DFT results

HSE06 run on rhombohedral LiK5SbAs (R3m) finished: energy of mixing from K5LiSb2 and K5LiAs2 in the R-3m structure = 3.281 meV/atom